Simulation summary

AlPO4-20; r2SCAN+rVV10; bulk modulus B: 17 GPa; vs measured: AlPO4 (berlinite, P3121): bulk modulus = 29.3 GPa (298 K, adiabatic, constant electric field)
MgSc2S4 (C2/m); GGA-PBEsol; bulk modulus B: 84 GPa
NaAlTe2 (C2/c); r²SCAN; bulk modulus B: 17 GPa
KFe2(HSeO3)(SeO3)3 (P2); r2SCAN+U; bulk modulus B: 44 GPa
Ni2ZrRuCl12 (P312); r2SCAN+U+rVV10; bulk modulus B: 20 GPa
Zr3Mo3B2CN3 (Amm2); r²SCAN; bulk modulus B: 286 GPa
ZrCo4Rh5 (P4/m); r²SCAN; bulk modulus B: 210 GPa
V4Mo9N14 (P63/m); r²SCAN; bulk modulus B: 320 GPa